Crystal & Symmetry & System & Method & Remark & N$_p$↑ − N$_p$↓ in the atom's PAW sphere [electrons] \\
\hline
quartz-type GeO$_2$ & - & F$_{O}$-Y$_{Ge}$ pair, charge +1, spin 1/2, about C1 symmetry, nucleus: O with 1 Ge at 1.80 Å and 1 Y at 2.63 Å, with the most spin & HSE06 & - & 0.736 \\
alpha-quartz SiO$_2$ & - & S$_{O}$-Zr$_{Si}$ pair, charge +3, spin 1/2, about C1 symmetry, nucleus: O with 2 Si at 1.62 to 1.63 Å, 2.77 Å from the atom with the most spin & HSE06 & - & 0.028 \\
beta-Ga$_2$O$_3$ & - & point defect Be$_{Ga}$, charge +1, spin 1, on the Ga site with 4 O at a mean 1.84 Å, about C1 symmetry, nucleus: O with 1 Be at 1.73 Å and 2 Ga at 1.93 to 2.13 Å, 2.67 Å from the atom with the most spin & HSE06 & a lower, rearranged state exists & 0.617 \\
o-HfO$_2$ & Pca2$_1$ & point defect Ta$_{Hf}$, charge -2, spin 1/2, about C1 symmetry, nucleus: O with 4 Hf at 2.13 to 2.25 Å, 3.67 Å from the atom with the most spin & HSE06 & this charge is never the stable one; the electron may be partly the host's own & 0.005 \\
AlN & - & Sc$_{Al}$-Zr$_{Al}$ pair, charge -1, spin 1, about Cs symmetry, nucleus: N with 3 Al at 1.87 to 1.89 Å, 1 Sc at 2.13 Å and 1 Zr at 2.71 Å, 2.71 Å from the atom with the most spin & HSE06 & - & 0.002 \\
monoclinic ZrO$_2$ & - & vanadium substitutional on zirconium, charge 0, spin 1/2, about C1 symmetry, nucleus: O with 3 Zr at 2.07 to 2.17 Å, 2.69 Å from the atom with the most spin & HSE06 & - & 0.004 \\
ZnO & - & point defect Bi$_{Zn}$, charge +2, spin 1/2, about C3v symmetry, nucleus: O with 3 Zn at 2.05 to 2.08 Å and 1 Bi at 2.10 Å, with the most spin, mean of 3 alike & HSE06 & - & 0.172 \\
alpha-Al2O3 & R-3c & C on O's site next to Mg on Al's site, charge -1, spin 1, about C1 symmetry, nucleus: O with 3 Al at 1.81 to 1.99 Å and 1 Mg at 2.08 Å, 2.65 Å from the atom with the most spin & HSE06 & - & 0.044 \\
GaN & - & Fe$_{Ga}$-Li$_{Ga}$ pair, charge 0, spin 5/2, about C1 symmetry, nucleus: N with 1 Fe at 1.85 Å, 2 Ga at 1.95 to 1.96 Å and 1 Li at 2.15 Å, 1.85 Å from the atom with the most spin & HSE06 & the ground state is unsure; may be spin-contaminated & -0.227 \\
c-BN & - & point defect Fe$_{B}$, charge -1, spin 2, about D2d symmetry, nucleus: N with 4 B at 1.54 to 1.57 Å, 3.98 Å from the atom with the most spin, mean of 4 alike & HSE06 & - & 0.005 \\
cubic Y$_2$O$_3$ & Ia$\bar{3}$ & point defect Bi$_{Y}$, charge -1, spin 1/2, on the Y site with 6 O at a mean 2.28 Å, about C3 symmetry, nucleus: O with 3 Y at 2.19 to 2.28 Å, 2.61 Å from the atom with the most spin, mean of 3 alike & HSE06 & this charge is never the stable one & 0.026 \\
anatase (TiO$_2$) & - & point defect Cr$_{Ti}$, charge +2, spin 1, about Cs symmetry, nucleus: O with 1 Cr at 1.78 Å and 2 Ti at 2.02 Å, 1.78 Å from the atom with the most spin & HSE06 & a lower, rearranged state exists; the ground state is unsure & -0.035 \\
4H-SiC & - & Be$_{Si}$-P$_{C}$ pair, 4H polytype, charge 0, spin 1/2, on the hexagonal site of Si and the quasi-cubic site of C, about C1 symmetry, nucleus: Be with 3 C at 1.81 to 1.85 Å and 1 P at 2.12 Å, part of the defect, 2.12 Å from the atom with the most spin & HSE06 & - & 0.023 \\
hexagonal La$_2$O$_3$ & - & Al$_{La}$-Ge$_{La}$ pair, charge 0, spin 1/2, about C1 symmetry, nucleus: O with 1 Ge at 1.83 Å, 1 Al at 1.86 Å and 2 La at 2.63 to 2.64 Å, 1.83 Å from the atom with the most spin & HSE06 & this charge is never the stable one & 0.062 \\
ZrSiO4 & I41/amd & vacancy of O next to a vacancy of Si, charge -1, spin 1/2, about C1 symmetry, nucleus: O with 2 Zr at 1.92 to 2.00 Å, 2.6 Å from the atom with the most spin & HSE06 & this charge is never the stable one & 0.017 \\
β-Si$_3$N$_4$ & - & point defect Pd$_{Si}$, charge -3, spin 1/2, about C1 symmetry, nucleus: N with 3 Si at 1.68 to 2.12 Å and 1 Pd at 2.06 Å, 2.06 Å from the atom with the most spin & HSE06 & - & 0.013 \\